Simulation summary

When ordered InTe0.75Se0.25 (Pmn2_1, no. 31) is calculated with r²SCAN + spin-orbit coupling, the SOC-induced valence-band spin splitting is 7 meV and the conduction-band spin splitting is 8 meV. When Zn2Fe7O12 (I4_1/amd, no. 141) is calculated with r²SCAN+U, the effective density of states in the valence band at room temperature is 1.9e+20 per cm³, the spacing between the uppermost valence band and the next one of like spin is 0.00 eV and the separation of the valence-band edges of the two spin channels is 1.57 eV. We ran r²SCAN + spin-orbit coupling on K2U3O8(IO3)4 (P-1, no. 2) and found that its SOC-induced valence-band spin splitting is 0.00 meV, its valence-band linear Rashba/Dresselhaus spin-splitting coefficient is 0.00 eV Å, its conduction-band spin splitting is 0.00 meV and its conduction-band spin-splitting constant α is 0.00 eV Å. When Ca3Mg3Zn8 (Immm) is calculated with DFT-r2SCAN, the real relative permittivity (n² − k²) at 633 nm is -19 and the ε″(633 nm) is 16.